Computed values

* perovskite BaTiO3:La,Li (1 La_Ba + 1 Li_Ba per 8 f.u.), stress-free P4mm cell, most stable atomic arrangement found: r2SCAN+rVV10 (remark: not checked against measurements) share of O in the valence band edge 0.99, share of Ti in the conduction band edge 0.97
* a-HfO2 with OH coverage of 6.7 nm⁻², Cl atom (in C2H6ClSi; bonded to Si; accepting an H bond from O) of reacted SiMe2Cl2 (split into C2H6ClSi (on O) and Cl (on Hf)), θ = 0.84 nm⁻²: r2SCAN+rVV10 (remark: one small patch, and a learned potential made the glass; other products may be lower) bond length Cl-Si 2.12 Å, hydrogen-bond length from H to its acceptor (accepted from O) 2.49 Å, height above the adsorbate-free surface's top heavy atom 1.8 Å